formula & symmetry & theory & calculated band gap [eV] \\
\hline
IrCo$_3$Ge$_3$Sb$_6$Te$_3$ & R-3 & HSE06 hybrid DFT & 0.83 \\
BaTe3 & P-421m & r2SCANh & 1.61 \\
zinc beryllium oxide (ZnBe$_4$O$_5$) & I-4 & r2SCAN+U & 5.70 \\
Ra$_7$ThB$_6$O$_{18}$ & R-3 & HSE06 hybrid DFT & 5.29 \\